DFT results

[r²SCAN+rVV10] CsCdRuCl₆ in C2, no. 5: nearest-neighbour bond length d(Ru–Cl) = 2.36 Å, nearest-neighbour bond length d(Cd–Cl) = 2.61 Å, nearest-neighbour bond length d(Cs–Cl) = 3.37 Å
[r²SCAN+rVV10] TlMnSbSe₃ in P2₁/m, no. 11: nearest-neighbour bond length d(Mn–Se) = 2.51 Å, nearest-neighbour bond length d(Sb–Se) = 2.64 Å, nearest-neighbour bond length d(Tl–Se) = 3.22 Å
[r2SCAN] Cs₅Au₄F in I4, no. 79: nearest-neighbour bond length d(Cs–F) = 2.89 Å, nearest-neighbour bond length d(Cs–Au) = 3.51 Å
[r2SCAN] Bi₂Ge₂O₇ in C2/m, no. 12: nearest-neighbour bond length d(Ge–O) = 1.74 Å, nearest-neighbour bond length d(Bi–O) = 2.29 Å
[r2SCAN] SrGaC in C2/m, no. 12: distance between nearest carbon atoms = 1.26 Å, distance between nearest gallium atoms = 2.46 Å, nearest-neighbour bond length d(Sr–C) = 2.70 Å
[r2SCAN] ScCu2In in P63/mmc: distance between nearest copper atoms = 2.32 Å, nearest-neighbour bond length d(Cu–In) = 2.64 Å, nearest-neighbour bond length d(Sc–Cu) = 2.70 Å
[r²SCAN+rVV10] NaAg₂BiI₆ in R3, no. 146: nearest-neighbour bond length d(Ag–I) = 2.99 Å, nearest-neighbour bond length d(Bi–I) = 3.08 Å, nearest-neighbour bond length d(Na–I) = 3.12 Å
[r2SCAN] CaCuSi2 in P21/m: distance between nearest silicon atoms = 2.34 Å, nearest-neighbour bond length d(Cu–Si) = 2.35 Å, nearest-neighbour bond length d(Ca–Cu) = 3.04 Å